Computed values

## BaSrZrTiO6 (Pmm2, orthorhombic)
HSE06 results
remark: doubtful: it includes the strain energy of another functional's geometry
mixing energy relative to Ba2ZrTiO6 and Sr2ZrTiO6 in the P4mm structure: 4.015 meV/atom